{"formula": "β-Si3N4 (0001) facet functionalized with NH2 at 6.0/nm² and NH at 6.0/nm²", "case": "Ni atom (in C5H5Ni; bonded to 2 C, and to 3 N of the surface) of the adsorbed product of the step N-H* + NiCp2 → N-Ni(C5H5)* + CpH, coverage = 0.67/nm2", "xc": "r2SCAN on r2SCAN+rVV10 geometries", "remark": "the product may have lower forms; less sure, as electrons probably drifted into a level that the hole pulls down", "Bader charge of Ni with the core hole (hole charge included) [e]": 0.84, "change in adsorbate Bader electron population from the ground state to the core-hole state (overestimates electron transfer)": 0.50}
{"formula": "α-cristobalite SiO2(101) surface with 4.9 single silanol groups per nm²", "case": "Ni atom (in CHNiO2; bonded to 2 O and C, and to 2 O of the surface) of the adsorbed product of the step O-Ni(C5H5)* + HCOOH → O-Ni(O2CH)* + CpH (earlier: NiCp2 binds at O-H and loses Cp as CpH), coverage = 0.61/nm2", "xc": "r2SCAN on r2SCAN+rVV10 geometries", "remark": "the product may have lower forms", "atoms-in-molecules (AIM) charge on Ni in the ground state [e]": 1.24, "ground-state spin moment localized on Ni [μB]": 1.66}
{"formula": "Os-Al compound OsAl", "sg": "No. 221", "case": "Ni diffusion by exchange with a vacancy, replacing osmium, with an osmium-site vacancy as its partner", "xc": "r2SCAN meta-GGA", "QTAIM charge of Ni in the ground-state configuration [e]": -1.01, "magnetic moment of Ni in the lowest-energy state [μB]": 0, "relaxation volume in the lowest-energy state [Å^3]": -4.1, "shortest Ni-Al distance in the lowest-energy state [Å]": 2.56, "shortest Ni-Os distance in the lowest-energy state [Å]": 2.96}
{"formula": "amorphous MgAl2O4 with one added Ni atom", "case": "charge state q = +1, lowest-energy site per supercell, averaged over supercells", "xc": "r2SCAN meta-GGA", "remark": "a learned potential made the glass", "QTAIM charge of Ni [e]": 0.66, "total magnetic moment [μB]": 1}
{"formula": "clean NiSi(010) surface (indexed in Pnma with b as the shortest axis)", "case": "surface Ni atom (bonded to 4 Si, and to N and Ta of the adsorbate; 0.4 Å above the adsorbate-free surface's top heavy atom) beside reacted Ta(NMe2)5 (split into C8H24N4Ta (on Ni and Si) and C2H6N (on Ni and Si)), coverage = 0.44/nm2", "xc": "r2SCAN on r2SCAN+rVV10 geometries", "remark": "the thin slab distorts; the surface is metastable, as it has a lower form; other products may be lower", "atoms-in-molecules (AIM) charge on Ni in the ground state [e]": -0.31, "Bader charge of Ni with the core hole (hole charge included) [e]": 0.04}
{"formula": "amorphous HfAl2O5 with one added Ni atom", "case": "charge state q = -1, lowest-energy site per supercell, averaged over supercells", "xc": "r2SCAN meta-GGA", "remark": "a learned potential made the glass", "QTAIM charge of Ni [e]": -0.28, "total magnetic moment [μB]": 1}
{"formula": "ruthenium monosilicide (RuSi)", "sg": "No. 221", "case": "Ni diffusion by exchange with a vacancy, replacing silicon, with a silicon-site vacancy as its partner", "xc": "r2SCAN meta-GGA", "QTAIM charge of Ni in the ground-state configuration [e]": 0.19, "magnetic moment of Ni in the lowest-energy state [μB]": 0.87, "relaxation volume in the lowest-energy state [Å^3]": -7.0, "shortest Ni-Ru distance in the lowest-energy state [Å]": 2.54, "shortest Ni-Si distance in the lowest-energy state [Å]": 2.85}
{"formula": "amorphous TiSi2O6 with one added Ni atom", "case": "+2 charge state, average over supercells", "xc": "r2SCAN meta-GGA", "remark": "a learned potential made the glass", "Q_Bader(Ni) at the initial minimum of the migration path [e]": 1.33, "net spin moment at the initial site of the migration path [μB]": 2, "nearest-neighbour distance of Ni in the initial state of migration [Å]": 1.92, "strain energy of the glass in the initial state of migration [eV]": 2.50}
{"formula": "amorphous GeSe with one added Ni atom", "case": "0 charge state, average over supercells", "xc": "r2SCAN meta-GGA", "remark": "a learned potential made the glass", "Bader charge on the nickel (Ni) atom at the migration transition state [e]": 0.04, "net spin moment at the migration saddle point [μB]": 0.0, "nearest-neighbor distance of Ni at the transition state of migration [Å]": 2.27, "transition-state strain energy of the glass matrix for migration [eV]": 0.90}
{"formula": "iridium monosilicide (IrSi)", "sg": "No. 62", "case": "Ni substituting for Ir", "xc": "r2SCAN meta-GGA", "q_Bader(Ni) [e]": -0.17, "Ni magnetic moment [μB]": 0, "defect relaxation volume [Å^3]": -3.6, "closest Ni-Si contact [Å]": 2.35, "closest Ni-Ir contact [Å]": 2.73}